DFT results

Compound	Space group	Case	Method	Remark	Result
SeTeY2	P63/mmc	S on the Se site, sublattice concentration 1/8	HSE	-	mean density of states in a window of roughly ±0.4 eV centred on EF 0.284 states/eV per atom
Ir4Mg3Zr	P4/mmm	neutral missing Mg atom (site 3 of 3), 32 atoms per supercell, pure elements as reference	HSE	doubtful: it includes the strain energy of another functional's geometry	E_f 3.93 eV
NaRbS	P4/nmm	Cd on the Na site, sublattice concentration 1/8	OFR2	-	substitution energy 1.99 eV
N2Ti3Zr	Amm2	-	DFT-LDA	-	computed VBM–CBM gap 0.00 eV